First-principles data

- Ba6Ti3Te2O18 [Immm, orthorhombic], ion: Cu, by: interstitial, directions: 1: r2SCAN (on a learned potential's structures, which DFT didn't relax again where its forces were small, with any size correction from that potential's own relaxations) Em (Cu_i, lowest-barrier path) 3.88 eV
- Ca3In2Si3O12 garnet, ion: Cu, by: interstitial, directions: 1: r2SCAN (on a learned potential's structures, which DFT didn't relax again where its forces were small, with any size correction from that potential's own relaxations) Em (Cu_i, lowest-barrier path) 0.31 eV
- Na14Li [P42/mnm, tetragonal], ion: Cu, by: interstitial, directions: 1: r2SCAN (on a learned potential's structures, which DFT didn't relax again where its forces were small, with any size correction from that potential's own relaxations) Em (Cu_i, lowest-barrier path) 0.27 eV
- BeGe2O5 [Pnnm, orthorhombic], ion: Cu, by: interstitial, directions: 1: r2SCAN (on a learned potential's structures, which DFT didn't relax again where its forces were small, with any size correction from that potential's own relaxations) Em (Cu_i, lowest-barrier path) 3.23 eV